Calculated properties

When Cr5Ta3 (Cmmm, No. 65) is calculated with PET-OMat-S (machine-learned potential), the V/N is 14 A^3/atom.